Calculations on H on Se's site in 2H-MoSe2 (space group P63/mmc) with G0W0@r2SCAN + r2SCAN+rVV10 relaxation energies (remark: not converged with the cell's size; not checked against measurements) yield a (+1/0) CTL above the VBM of 0.34 eV.

Calculations on the reaction Ir(acac)(CO)2(g) → Ir(s) + 2 CH2CO(g) + 1/2 C2H2(g) + 2 CO(g) + H2(g) (acac: acetylacetonate) with RPBE//rev-vdW-DF2 (remark: this method missed its lab check, putting depositions too far uphill) yield a reaction energy without zero-point or thermal corrections of 5.23 eV, a Gibbs reaction energy at 200 °C, all gases at 1 bar each of 1.38 eV, a Gibbs reaction energy at 300 °C, all gases at 1 bar each of 0.70 eV and a Gibbs reaction energy at 400 °C, all gases at 1 bar each of 0.01 eV.

Calculations on Ni3AuSi6 (space group R-3m) (r2SCAN structure) with PBEsol + Boltzmann transport with a constant mean free path (remark: the same calculation in r2SCAN missed its lab check; so anisotropic that a polycrystal's value can lie far from the mean) yield an ordinary Hall coefficient R0 at 295 K in a weak field parallel to a (negative for electron-like carriers) of 1.10 ×10⁻¹⁰ m³/C, a RH (ordinary, B → 0, B ∥ c, T = 295 K, negative if electron-like) of 1.99 ×10⁻¹⁰ m³/C and an ordinary ⟨RH⟩ (295 K, B → 0, orientation average) of 1.40 ×10⁻¹⁰ m³/C.

Calculations on the gas-phase reaction ZnMe → Zn + Me with a collision-limit estimate on r2SCAN-D4//PBE0-D3(BJ) (remark: not checked against measurements) yield an upper-bound log10 k(p→∞) at 200 °C, with k in s⁻¹ of 7.2, an upper-bound log10 k(p→∞) at 300 °C, with k in s⁻¹ of 8.6 and an upper-bound log10 k(p→∞) at 400 °C, with k in s⁻¹ of 9.6.

Calculations on an O atom (bonded to 3 In and 1 Zn; 3.52 Å from the defect) at interstitial H (charge +1; as a hydroxyl; nearest metals Ga at 2.5 Å, In at 2.6 Å, In at 2.6 Å, Zn at 2.8 Å and In at 2.9 Å) in amorphous multicomponent oxide with In, Ga and Zn cations in a mole ratio of 2:1:1 with HSE06 on r2SCAN geometries (remark: such values missed their lab check; a learned potential made the glass) yield an oxygen-17 quadrupolar coupling C_Q of 3.24 MHz.

Calculations on an ordered monolayer of the phosphonic acid C8H19O3P (R-PO(OH)2 → RPO3H* + H*, R = octyl, H* on a surface anion) on bare (101)-oriented anatase TiO₂ substrate (molecular coverage 3.45 nm⁻², 2 per periodic cell) with r2SCAN+rVV10 on rev-vdW-DF2 geometries (remark: not checked against measurements) yield a ΔE_rxn per molecule (vs uncoated surface + gas, negative if favourable) of -2.95 eV.

Calculations on tBuNH2 adsorbed on bare Mo(110) (not dissociated, surface concentration 0.89E14 cm-2) with vdW-DF2 (remark: the same calculation in r2SCAN+rVV10 missed its lab check) yield an adsorption energy (negative if bound) of -1.00 eV.

Calculations on the Ni + Pt system (two neutral atoms in free space) (head-on impact, CM-frame energies, lowest electronic state obtained) with scalar-relativistic CCSD(T) (remark: not checked against measurements; lacks spin-orbit coupling, which matters here) yield a minimum approach distance at an energy of 30 eV of 1.333 angstrom and a minimum approach distance at an energy of 100 eV of 1.089 angstrom.

With HSE06, we obtain for Co on B's site in cubic BAs (space group F-43m) (remark: less sure for a partly filled d or f shell; a charge may not be stable; this method missed its lab check) a (+1/0) CTL above the VBM of 0.02 eV and a (+1/0) CTL below the CBM of 1.80 eV.

With HSE06 on r2SCAN geometries, we obtain for an In atom (neighbours O at 2.12, 2.13, 2.18, 2.24, 2.25 and 2.33 Å; nearest metal Zn at 2.94 Å; 4.27 Å from the defect) at an O vacancy (charge +1; the missing O was bonded to 1 Ga and 3 Zn; nearest metals Ga at 1.7 Å, Zn at 2.1 Å, Zn at 2.4 Å, Zn at 2.7 Å and Zn at 3.3 Å) in amorphous multicomponent oxide with In, Ga and Zn cations in a mole ratio of 1:3:6 (remark: a learned potential made the glass; this form is never the stable one in HSE06) a s-channel spin population in the atom's projector augmented-wave sphere of 0.004 electrons, an atomic p spin population (PAW sphere) of 0.002 electrons and a d-orbital spin population in the atom's PAW sphere of 0.001 electrons.

With r2SCAN+rVV10, we obtain for Sn(OMe)4 adsorbed on bare Cu(111) (not dissociated, surface concentration 1.14E14 cm-2) (remark: partly dissociated, with a bond stretched by over 18%) an adsorption-induced deformation energy of the surface of 0.27 eV, a ΔE_def of the adsorbate of 2.71 eV, an adsorbate-surface interaction energy E_int at the adsorbed geometry of -5.90 eV and a nonlocal vdW term of the adsorption energy of -0.85 eV.

Calculations on an O atom (bonded to 3 Hf at 2.04 to 2.13 Å; 2.6 Å from the defect's centre; 4.5 Å into the monoclinic HfO2 from the interface) at interstitial H (charge -1; 4.5 Å into the monoclinic HfO2 from the interface) in a stack of (001)-oriented monoclinic HfO₂ on amorphous SiO₂ with r2SCAN ΔSCF on HSE06 geometries (remark: atoms' shifts narrowly missed their lab check; one small model of the interface) yield a defect-induced shift in the O 1s binding energy of the same atom of -0.24 eV.